DFT results

Ni(CO)$_{3}$ adsorbed on Si-terminated NiSi$_{2}$(111) precovered with 15.6 Ni per nm², 1.15 nm² of surface per periodic cell by rev-vdW-DF2 → shortest interfacial Ni–Si bond, adsorbate Ni to surface Si 2.34 angstrom, shortest nickel-nickel bond from adsorbate to surface 2.46 angstrom, shortest interfacial C–Ni bond, adsorbate C to surface Ni 1.85 angstrom, r(Ni–C) within the adsorbate 1.95 angstrom, r(C–O) within the adsorbate 1.17 angstrom